Ti3Mn5Al in C2/m / r2SCAN (remark: the magnetic order is undecided) / maximum magnetic moment on an individual atom 2.80 μ_B / magnetization 0.26 T / absolute spin polarisation at the Fermi level 12 %